Computed values

| Formula | Symmetry | Theory | Remark | Formation energy [eV per atom] |
|---|---|---|---|---|
| Sc4Rh3Cu | No. 123 | r2SCAN | - | -0.9 |
| ordered InP0.8Sb0.2 | No. 82 | PBEsol | - | -0.2 |
| Ta2MoCo9 | No. 164 | PBEsol | - | -0.2 |
| CrW5Pt2 | No. 115 | r2SCAN | doubtful: it includes the strain energy of another functional's geometry | 0.1 |